Simulation summary

GFN1-xTB (tight binding) gives tetragonal beryllium telluride in P4_2/mnm (+2% uniaxial strain along [110]) a volume of 23 Å³ per atom.